First-principles data

free pair of neutral arsenic and selenium atoms, lowest electronic state found, relative to the separated-atom limit; scalar-relativistic r²SCAN (remark: not checked against measurements); interaction energy (0.6 Å apart) 1013.4 eV; interaction energy (0.7 Å apart) 567.5 eV; interaction energy (0.8 Å apart) 325.5 eV; interaction energy (0.9 Å apart) 196.9 eV; interaction energy (1 Å apart) 124.1 eV; interaction energy (1.1 Å apart) 79.79 eV